Calculated properties

Formula; Case; Functional; Remark; q_Hirshfeld(central Si) [e]; Minimum Hirshfeld atomic charge q(F) [e]; Highest q_Hirshfeld among the F atoms [e]; Hirshfeld charge on the siloxo ligand [e]; Hirshfeld spin population on the central Si atom; Lowest Hirshfeld atomic spin density among the F atoms
gaseous SiF3(OSiH3)⁻; doublet, anion of: trifluoro(siloxy)silane; ωB97X-D3(BJ); the ion is at best metastable; 0.31; -0.31; -0.27; -0.47; 0.55; 0.02